| crystal | space group | functional | remark | enthalpy of mixing ΔH_mix from the C2/m end members Ti6As2O and Ti6P2O [meV/atom] |
|---|---|---|---|---|
| Ti6AsPO | Cm | mBEEF | doubtful: it includes the strain energy of another functional's geometry | 1.212 |